Computed values

We ran PBE0 on TiHfO4 (Pmmm) and found that its calculated smallest direct gap is 4.196 eV.
When CaSrO2 (R-3m) (under 6 GPa pressure) is calculated with DFT-PBEsol, the calculated smallest direct gap is 3.470 eV.
When Al2PSb (R3m) ((0001) biaxial strain, ε = +2%) is calculated with HSE06@PBE, the calculated smallest direct gap is 0.932 eV.
We ran r2SCAN+rVV10 on SnHfO4 (Cmmm) and found that its calculated smallest direct gap is 2.707 eV.
When GeSi7 (Cm) (on the lattice of SnSi7) is calculated with DFT-PBE, the calculated smallest direct gap is 0.635 eV.
We ran HSE03 on Bi4ZnMgO12 (Pm) ((001) biaxial strain, ε = -1.6%) and found that its calculated smallest direct gap is 0.750 eV.
When SnSi3C4 (P-43m) (+1% biaxial strain in the (111) plane) is calculated with DFT-PBE, the calculated smallest direct gap is 1.727 eV.
We ran DFT-r2SCAN on MoHfLi2O6 (C2) and found that its calculated smallest direct gap is 2.972 eV.
We ran DFT-HSE06 on Sc2LaS4Br (P4/mmm) (+3% shear deformation between [001] and [100]) and found that its calculated smallest direct gap is 1.522 eV.
When SnHfSr2O6 (I4/m) (uniaxial [110] strain of -2%) is calculated with PBE0@PBE, the calculated smallest direct gap is 6.443 eV.
When TiO2 (P3121) ((0001) biaxial strain, ε = +3.6%) is calculated with GFN1-xTB (tight binding), the calculated smallest direct gap is 3.137 eV. Experimentally, unstrained TiO2 (anatase, I41/amd) has a smallest direct gap of 3.5 eV.
We ran HSE06@PBE on a 2D slab of As2O3 and found that its calculated smallest direct gap is 5.463 eV.
We ran DFT-PBE on W2GaCuO8 (P2) (uniaxial [100] strain of -1%) and found that its calculated smallest direct gap is 0.540 eV.
When La4CuGaO8 (C2/m) is calculated with DFT-PBEsol, the calculated smallest direct gap is 0.373 eV.
We ran BLYP on Cd4SSe2Te (Cm) and found that its calculated smallest direct gap is 0.198 eV.
When BiSb3Se3Te3 (R3m) ((001) biaxial strain, ε = +1.6%) is calculated with vdW-DF2 (remark: doubtful: the gap is so narrow that the bands may be crossed or inverted), the calculated smallest direct gap is 0.114 eV.